Computed values

Formula & Case & Method & Remark & E_sub with μ_Pd and μ_Ti set to the bulk elements [eV] \\
\hline
Ti-site Pd in amorphous Ti42Si8N50 & mean over sites & PBEsol on r²SCAN geometries & not checked against measurements; a learned potential made the glass & 2.78 \\